Simulation summary

[r2SCAN+rVV10] Ru/o-HfO₂/Ru stack in short circuit ((111)-oriented Pca2_1 film, (0001)-oriented metal), 6 cation planes thick, hcp Ru strained to fit the film, abrupt single-domain model, polarization counted from cubic fluorite, with 1/2 O added and 1/2 H added for each outermost cation at its top interface, polarized toward the top interface, at the interface that the polarization points away from (remark: not checked against measurements): N_contacts/A for O(film)–Ru(electrode) = 11.1 per nm², smallest interatomic separation between film-side O and electrode-side Ru = 1.98 angstrom, mean separation of film O and electrode Ru atoms in contact across the interface = 2.20 angstrom, N_contacts/A for Hf(film)–Ru(electrode) = 33.4 per nm², smallest interatomic separation between film-side Hf and electrode-side Ru = 2.98 angstrom, mean separation of film Hf and electrode Ru atoms in contact across the interface = 3.44 angstrom